DFT results

PET-OMat-S (machine-learned potential) predicts that the (110) surface of Pt3Ni7 (space group C2/m) (14.0 Å film) has a surface energy of 2.2 J/m².
r2SCAN-L predicts that a neutral H interstitial ($\mathrm{H_{i}}$) in cubic TcLiF$_{6}$ (space group Fm-3m) (simulation box of 32 atoms) has a density of states within about 0.4 eV of the Fermi level of 0.977 states/eV per atom.
r2SCAN+rVV10 gives hexagonal Ga$_{3}$RuSr$_{2}$ (10-10) (space group P6$_{3}$/mmc) (t$_{film}$ = 14.9 Å) a surface energy of 0.9 J/m².
DFT-HSE06 gives a neutral In-on-Cd antisite in spinel CdIn2Se4 (space group Fd-3m) (28-atom cell) a computed widest gap near the Fermi level of 0.669 eV and a computed gap between filled and empty levels of 0.000 eV. Experiment gives undoped CdIn2Se4 (α, P-42m) a band gap of 1.55 eV (indirect, photoconductivity).
BLYP+U gives Mn2SeSO8 (space group Amm2) a magnetic moment of 0.8 μB per atom.
DFT-r2SCAN gives orthorhombic Cr$_{16}$Si$_{2}$Al$_{9}$ (space group Imm2) (pair in the middle configuration) a density of states within about 0.4 eV of the Fermi level of 0.708 states/eV per atom and an interaction energy of the pair (negative for attraction) of -0.145 eV.
DFT-HSE06 gives tetragonal GaPdRhBa$_{2}$ (100) (space group P4/nmm) (t$_{film}$ = 8.9 Å) a density of states within about 0.2 eV of the Fermi level of 0.403 states/eV per atom.
DFT-r2SCAN predicts that orthorhombic SnCu$_{2}$Te$_{3}$ (010) (space group Imm2) (t$_{film}$ = 12.9 Å) has a density of states within about 0.2 eV of the Fermi level of 0.063 states/eV per atom.
DFT-HSE06 predicts that tetragonal FePdOTe (101) (space group P4/nmm) (t$_{film}$ = 7.0 Å) has a magnetic moment of 1.0 μB per atom.
DFT-PBEsol gives triclinic Ni$_{16}$RhIrTa$_{4}$ (space group P-1) (remark: doubtful: the average over energy may be far from the value at the Fermi level itself, and can even change the other way) a density of states within about 0.4 eV of the Fermi level of 1.021 states/eV per atom.
DFT-PBEsol predicts that orthorhombic SnNbTi$_{2}$ (110) (space group Ama2) (t$_{film}$ = 4.3 Å) has a surface energy of 1.8 J/m².
MACE-MPA-0 (machine-learned potential) predicts that tetragonal GaZr$_{4}$B (space group P4/mcc) has a formation energy of -0.4 eV per atom.
BEEF-vdW gives a neutral vacant Pd site ($\mathrm{Va_{Pd}}$) (4-fold site) in orthorhombic CuPd$_{3}$O$_{6}$ (space group Cmmm) (30-atom cell, chemical potentials of the pure elements) (remark: doubtful: it includes the strain energy of another functional's geometry) a formation energy of 2.9 eV.
DFT-PBEsol gives orthorhombic WNb$_{5}$Ta$_{4}$ (space group Amm2) a volume of 17 Å³ per atom.
DFT-HSE06 predicts that the (11-20) surface of Sc2BiS (space group R-3m) (7.6 Å film) has a computed band gap of 0.0 eV.
HSE06+D3 gives SiBiTe3 (space group R-3) a volume of 34 Å³ per atom.
DFT-r2SCAN predicts that a neutral vacant Pt site ($\mathrm{Va_{Pt}}$) in rhombohedral AgPdPtB (space group R3m) (28-atom cell, chemical potentials of the pure elements) has a formation energy of 1.4 eV.
DFT-HSE06 predicts that Se on the As site ($\mathrm{Se_{As}}$) in triclinic Al$_{3}$InAsSb$_{3}$ (space group P1) (1 in every 4 substituted) (remark: doubtful) has a substitution energy of 0.6 eV.
N12 gives Cl on the Se site ($\mathrm{Cl_{Se}}$) in orthorhombic Hg$_{4}$S$_{2}$SeTe (space group Pmm2) (1 in every 4 substituted) (remark: doubtful: it includes the strain energy of another functional's geometry) a substitution energy of -0.3 eV.
PBEsol+D3(BJ) gives Hg3Zn2Se2Te3 (space group Cm) (remark: doubtful: it includes the strain energy of another functional's geometry) a formation energy of -0.1 eV per atom.
WC predicts that orthorhombic SnZr$_{2}$ (100) (space group Pnma) (t$_{film}$ = 11.8 Å) has a density of states within about 0.2 eV of the Fermi level of 1.140 states/eV per atom.
DFT-r2SCAN predicts that Sn on the Sb site ($\mathrm{Sn_{Sb}}$) in cubic InHf$_{6}$Sb (space group Pm-3) (1 in every 4 substituted) has a density of states within about 0.4 eV of the Fermi level of 1.010 states/eV per atom.
DFT-HSE06 predicts that the neutral Rh self-interstitial ($\mathrm{Rh_{i}}$) in tetragonal Rh$_{4}$YLa$_{2}$Sb$_{3}$ (space group P-4m2) (30-atom cell, chemical potentials of the pure elements) (remark: doubtful: it includes the strain energy of another functional's geometry) has a formation energy of -0.8 eV.
DFT-PBEsol gives Sn on the Al site ($\mathrm{Sn_{Al}}$) (site 2 of 2) in rhombohedral GaAl$_{2}$ScO$_{6}$ (space group R3) (1 in every 8 substituted) a computed widest gap near the Fermi level of 2.855 eV and a computed gap between filled and empty levels of 0.000 eV.